Calculated properties

Formula  Symmetry  System  Method  Remark  CBM depth below vacuum [eV]
ScOBr (scandium oxybromide)  -  V_{O} (q = 0) in a sheet, 24-atom supercell  TASK  -  3.51
CdO  Pm-3n  (111) surface, 5.4 Å film  BLYP  -  4.28
In2HfO5  -  (001) film, about 11 Å thick (on the ordered crystal's own axes)  N12-SX  -  3.32
stibnite antimony sulfide  -  atomically thin sheet, 2-layer  r²SCAN+rVV10  -  4.10
rhombohedral PbSnPo2  R-3m  (11-20) surface, t_film = 9.2 Å  DFT-HSE06  -  3.88
orthorhombic Ag2SnTe3  Fdd2  (010) surface, t_film = 20.3 Å  DFT-HSE06  -  4.64
In4Se3S  -  sheet  DFT-PBEsol  doubtful  4.35
orthorhombic SiTe (silicon monotelluride)  Cmc21  atomically thin sheet, 1-layer-thick film  r²SCAN+D3(BJ)  -  3.85